Simulation summary

Calculations on the reaction Ru(tmm)(CO)3 → Ru(tmm)(CO)2* + CO* (Ru(tmm)(CO)3 = tricarbonyl(trimethylenemethane)ruthenium) on bare Ru(0001) slab (in-plane cell area 1.01 nm²) with optB88-vdW//r2SCAN+rVV10 (remark: r2SCAN+rVV10 missed its lab check on barriers; an unconfirmed saddle; the adsorbed molecule has a nearly broken bond) yield a ΔE‡ (from the adsorbed state) of 0.05 eV.

Calculations on an isolated pair of neutral N and P atoms (lowest electronic state found, head-on collision, by centre-of-mass energy) with scalar-relativistic ωB97M-V (remark: not checked against measurements) yield a distance of closest approach r_0 at E = 1 eV of 1.150 Å, a distance of closest approach r_0 at E = 3 eV of 1.121 Å, a distance of closest approach r_0 at E = 10 eV of 1.046 Å, a distance of closest approach r_0 at E = 30 eV of 0.924 Å, a distance of closest approach r_0 at E = 100 eV of 0.722 Å and a distance of closest approach r_0 at E = 300 eV of 0.4932 Å.

With r2SCAN, we obtain for an In atom (bonded to 5 O at 2.04 to 2.14 Å) in amorphous InGaZnO4 of low density (5.24 g/cm³) (defect-free, quenched sample 4) (remark: such values missed their lab check, which had only other elements; a learned potential made the glass) a C_Q(¹¹⁵In) of 213 MHz and an electric-field-gradient (EFG) asymmetry η of 0.49.

Calculations on an O atom (bonded to B and C; one of 3 alike) of gaseous triethoxyborane (B(OEt)3) (isolated molecule) with HSE06 ΔSCF on r2SCAN+rVV10 geometries yield an O 1s core ionization energy (vacuum-level reference, calibrated using one measured peak) of 537.93 eV and an O 1s core-level shift with respect to O bound to 2 H atoms in gaseous H2O of -1.97 eV.